## ordered AlSe0.5S0.5 (space group P-6m2)
LDA results
electron effective mass m*: 0.49 mₑ

## Cs3TaO8 (space group I-42m), (110) biaxial strain, ε = +1.5%
GGA-PBEsol results
calculated minimum direct energy gap: 3.177 eV

## In3AlP4 (space group P-43m), -2.4% biaxial strain in the (001) plane
SevenNet-0 (machine-learned potential) results
E_strain: 8.585 meV atom⁻¹
⟨σ∥⟩ (tension positive): -2.329 GPa

## Hf2Nb3C5 (space group R-3m)
r2SCAN+rVV10 results
electronic density of states near the Fermi level (within about 0.2 eV): 0.283 states/eV per atom

## TaMnMoP3 (space group R3)
AM05 results
calculated bandgap energy: 0.00 eV

## TiWAl (space group P-6m2), at a pressure of 7.5 GPa
RPBE results
electronic density of states at the Fermi level N(EF): 0.448 states/eV per atom
average band velocity magnitude at EF: 5.047 10⁵ m/s

## WMoN2 (space group P-3m1)
r²SCAN results
remark: doubtful: it includes the strain energy of another functional's geometry
formation energy: -0.37 eV atom⁻¹

## GaSbSTe2, sheet
GGA-PBEsol results
electronic density of states near the Fermi level (within about 0.2 eV): 0.353 states/eV per atom

## Ge2SiN4 (space group Cc), -3% strain along the [010] axis, no transverse cell relaxation
HSE results
calculated minimum direct energy gap: 4.586 eV

## Mn2Fe2N (space group Cmmm)
GGA-PBE results
formation energy: -0.06 eV atom⁻¹

## InGa7Se7S (space group P3m1), shear strain of +1.5% between the [1-100] and [0001] directions
HSE06@PBE results
calculated bandgap energy: 1.61 eV

## Fe3Co5 (space group Pmm2)
MEAM (force field) results
remark: without LO-TO splitting
ω_max(Γ): 350 cm⁻¹

## CsCl-type rubidium bromide, +2.25% strain along the [110] axis, no transverse cell relaxation
PW91 results
remark: doubtful
direction-averaged hole mass mh (harmonic mean): 1.157 mₑ

## CsYCoF6 (space group P2_1/m)
PBE+U results
volume: 16.9 Å³/atom

## 3C-SiC (space group F-43m), +1.5% biaxial strain in the (001) plane
GFN1-xTB (tight binding) results
direction-averaged hole mass mh (harmonic mean): 0.835 mₑ
E_strain: 5.431 meV atom⁻¹
⟨σ∥⟩ (tension positive): 5.077 GPa
measured: unstrained SiC (3C, F-43m): hole mass = 0.45 m_e

## Zn4InScO7 (space group P6_3/mmc), under biaxial strain of +3% in the (0001) plane, other dimensions fixed
GGA-PBE results
E_strain: 21.52 meV atom⁻¹
⟨σ∥⟩ (tension positive): 8.616 GPa